Calculated properties

## c-elemental silicon, substitutional cobalt atom, charge -1, spin 1, about Cs symmetry, nucleus: Si with 1 Co at 2.33 Å and 3 Si at 2.34 to 2.37 Å, 2.33 Å from the atom with the most spin
DD-PBE0 on HSE06 geometries results
remark: rough, as it's sensitive to the k-mesh; the isotropic part lacks core polarization
Si-29 contact hyperfine constant: 25.1 MHz
anisotropic ²⁹Si hyperfine constant b (A∥ = a + 2b): 3.01 MHz